Simulation summary

Q: What does WC give for TiCoGe (space group P-62m)?
A: The magnetic moment per atom is 0.05 μB per atom.

Q: What does BEEF-vdW give for rhombohedral Fe7Co (space group R-3m)?
A: The magnetic moment per atom is 2.38 μB per atom.

Q: What does r2SCAN give for cubic BeFe2Si (space group Fm-3m) (lattice parameters set to CoFe2Si values)?
A: The magnetic moment per atom is 1.03 μB per atom.

Task: estimate the r2SCAN result for trigonal CaMn2Bi2 (space group P-3m1) (remark: not the ground state).
Answer: magnetic moment per atom 1.97 μB per atom

Task: estimate the r2SCAN result for Mn3Co2PtCu2 (space group Fmm2) (remark: doubtful: it relaxed to a cell whose proportions differ from the given one's by over 8%).
Answer: magnetic moment per atom 0.00 μB per atom

Q: What does r2SCAN give for tetragonal Ba2LaCr3O8 (space group P4/mmm)?
A: The magnetic moment per atom is 0.00 μB per atom.

Q: What does LDA give for orthorhombic Nb2RuIrO8 (space group Imm2) ((001) in-plane biaxial strain of +0.5%)?
A: The magnetic moment per atom is 0.04 μB per atom.

Q: What does HSE06 give for rhombohedral KRhF6 (space group R-3) ((10-10) in-plane biaxial strain of +1%)?
A: The magnetic moment per atom is 0.25 μB per atom.

Q: What does HSE06 give for cubic Cr2AuSe4 (space group Fd-3m)?
A: The magnetic moment per atom is 0.77 μB per atom.

Q: What does WC give for tetragonal FeCo3Al2 (space group P4/mmm)?
A: The magnetic moment per atom is 0.85 μB per atom.

Task: estimate the LDA result for SmCoSi (space group P4/nmm).
Answer: magnetic moment per atom 1.98 μB per atom

Q: What does rev-vdW-DF2 give for MnV2S6 (space group C2/m)?
A: The magnetic moment per atom is 0.09 μB per atom.

Q: What does HSE06 give for orthorhombic CsPrCdSe3 (space group Cmcm) ((001) in-plane biaxial strain of -1%)?
A: The magnetic moment per atom is 0.33 μB per atom.

Q: What does r2SCAN give for cubic Lu3TiO (space group Pm-3m) (remark: doubtful: the run may have ended in a false, metastable or unconverged electronic or spin state)?
A: The magnetic moment per atom is 0.00 μB per atom.

Task: estimate the PBEsol result for orthorhombic NaFeF3 (space group Cmcm) (-2% axial strain in the [010] direction).
Answer: magnetic moment per atom 0.80 μB per atom

Task: estimate the PBEsol result for tetragonal LaMnAl6 (space group P4/mmm) (↑↓↑↓ spin stacking of (001) planes).
Answer: magnetic moment per atom 0.00 μB per atom

Q: What does r2SCAN give for tetragonal USiS (space group P4/nmm)?
A: The magnetic moment per atom is 0.75 μB per atom.

Q: What does r²SCAN+rVV10 give for W2VTe4Se2 (space group P3m1)?
A: The magnetic moment per atom is 0.12 μB per atom.

Task: estimate the r2SCAN result for tetragonal IrNi6Au (space group P4/mmm).
Answer: magnetic moment per atom 0.69 μB per atom

Task: estimate the r²SCAN+rVV10 result for orthorhombic Mn3AlB4 (space group Pmmm) ((001) in-plane biaxial strain of -2%).
Answer: magnetic moment per atom 0.77 μB per atom

Task: estimate the PBEsol result for orthorhombic Ba4Sr6CoPd (space group Pmmm).
Answer: magnetic moment per atom 0.05 μB per atom

Task: estimate the PBEsol result for monoclinic HfZr2CrC4 (space group C2/m).
Answer: magnetic moment per atom 0.18 μB per atom

Task: estimate the TPSS result for HfMnCoRh (space group F-43m).
Answer: magnetic moment per atom 1.26 μB per atom

Task: estimate the r2SCAN result for orthorhombic YCo2Zn (space group Pmma).
Answer: magnetic moment per atom 0.75 μB per atom